compound & space group & system & theory & remark & result \\
\hline
As2 La1 Ni2 & P4/nmm, no. 129 & (100) facet, 4.2 Å thick film & GGA-PBE & - & density of states within about 0.2 eV of the Fermi level 0.592 states/eV per atom \\
1T-TiSe$_{2}$ & - & - & LDA & - & density of states within about 0.2 eV of the Fermi level 0.329 states/eV per atom; mean Fermi velocity 4.253 10⁵ m/s \\
InBi & - & (100) film, about 10 Å thick, with P for the outermost Bi & GGA-PBE & doubtful & density of states within about 0.2 eV of the Fermi level 0.285 states/eV per atom \\
As1 La1 Mn1 & - & (100)-cut slab, approximately 8 Å thick, indexed in the unit cell of the ordered structure & GGA-PBEsol & - & density of states within about 0.2 eV of the Fermi level 0.900 states/eV per atom; spin polarisation near the Fermi level -15.65 %; largest spin moment on one atom 1.798 μB \\
As2 Pd1 & - & (001)-cut slab, ~9 Å thick & rVV10 & - & density of states within about 0.2 eV of the Fermi level 0.457 states/eV per atom \\
Ge1 Si1 Ti1 & Imm2, no. 44 & - & vdW-DF-C09 & - & density of states within about 0.2 eV of the Fermi level 0.518 states/eV per atom; mean Fermi velocity 5.747 10⁵ m/s \\
As1 Au1 Cl1 Li1 & Pmmn, no. 59 & (010) facet, 7.1 Å thick film & GGA-PBE & doubtful & density of states within about 0.2 eV of the Fermi level 0.287 states/eV per atom \\
Au1 Sn2 & Fm-3m, no. 225 & (111) facet, 3.8 Å thick film & LDA & doubtful & density of states within about 0.2 eV of the Fermi level 0.563 states/eV per atom \\
AlCu & - & (100) film, about 11 Å thick, with Ti for the outermost Al & GGA-PBEsol & - & density of states within about 0.2 eV of the Fermi level 0.528 states/eV per atom; spin polarisation near the Fermi level -16.32 %; largest spin moment on one atom 0.909 μB \\
CoCuAl2 & Pmc21 & (010) surface, 5.1 Å film & vdW-DF-C09 & - & density of states within about 0.2 eV of the Fermi level 0.753 states/eV per atom \\
Mo3 W4 & I4/mmm, no. 139 & (001) facet, 11.0 Å thick film & r2SCAN+SOC & doubtful & density of states within about 0.2 eV of the Fermi level 0.808 states/eV per atom \\
WMoN2 & P3m1 & (11-20) surface, 4.4 Å film & GGA-PBEsol & - & density of states within about 0.2 eV of the Fermi level 0.480 states/eV per atom \\
Cu3Au-type PdAu$_{3}$ & - & (111) facet, 4.7 Å thick film & GGA-PBE & doubtful & density of states within about 0.2 eV of the Fermi level 0.591 states/eV per atom \\
GaCo & - & (110) film, about 12 Å thick, with Ti for the outermost Ga & LDA & - & density of states within about 0.2 eV of the Fermi level 0.829 states/eV per atom \\
Al1 Co1 Cu1 & F-43m, no. 216 & (110) facet, 3.9 Å thick film & optB86b-vdW & - & density of states within about 0.2 eV of the Fermi level 1.012 states/eV per atom \\
Na1 Sb1 Zn1 & P4/nmm, no. 129 & (100) facet, 11.0 Å thick film & GGA-PBEsol & - & density of states within about 0.2 eV of the Fermi level 0.077 states/eV per atom \\
Hf1 Ni4 W1 & C2/m, no. 12 & (100) facet, 7.8 Å thick film & GGA-PBEsol & - & density of states within about 0.2 eV of the Fermi level 0.927 states/eV per atom \\
Co2 Fe1 & P-3m1, no. 164 & - & PW91 & - & density of states within about 0.2 eV of the Fermi level 0.982 states/eV per atom; mean Fermi velocity 3.106 10⁵ m/s; spin polarisation near the Fermi level -63.53 %; largest spin moment on one atom 2.509 μB \\
Ga2 La1 & - & (10-11)-cut slab, ~9 Å thick, outermost Ga replaced by Ag & GGA-PBE & - & density of states within about 0.2 eV of the Fermi level 0.852 states/eV per atom \\
C4 Hf2 W1 Zr1 & C2/m, no. 12 & (010) facet, 4.8 Å thick film & GGA-PBEsol & - & density of states within about 0.2 eV of the Fermi level 0.430 states/eV per atom \\
C2 Mo1 W1 & P-6m2, no. 187 & (11-20) facet, 4.3 Å thick film & BLYP & - & density of states within about 0.2 eV of the Fermi level 0.706 states/eV per atom \\
P1 Ta1 & P-6m2, no. 187 & (11-20) facet, 8.2 Å thick film & GGA-PBEsol & doubtful & density of states within about 0.2 eV of the Fermi level 0.483 states/eV per atom \\
Se8 Ta3 V1 & C2/m, no. 12 & 2D sheet, 2-layer stack & LDA & - & density of states within about 0.2 eV of the Fermi level 0.408 states/eV per atom \\
NbSe2 & P63/mmc & sheet, 3 layers & PBE+D3(BJ) & - & density of states within about 0.2 eV of the Fermi level 0.892 states/eV per atom \\